Simulation summary

- MgAg2SnS4 [P-42m]: r²SCAN lattice constant a 5.647 Å, lattice constant c 5.971 Å, density 4.247 g/cm³, mean distance to the nearest neighbour 2.458 Å
- Gd3O7Ru [Cmcm], ε_biax = -2.25% in the (010) plane, all other strains zero: PET-OMat-S (machine-learned potential) energy relative to the unstrained cell 17.18 meV/atom, mean in-plane stress, positive in tension -9.561 GPa
- Fe6GaIn [P4/mmm], lattice parameters set to Fe6GaAl values: r²SCAN density of states within about 0.2 eV of the Fermi level 0.389 states/eV per atom, spin polarisation near the Fermi level -40.28 %, shear modulus (Hill average) 71.44 GPa, Young's modulus (Hill average) 193.0 GPa, elastic constant C11 247.8 GPa, elastic constant C12 219.2 GPa
- Co3Ni3TaW [Amm2]: r²SCAN energy of formation -0.1 eV/atom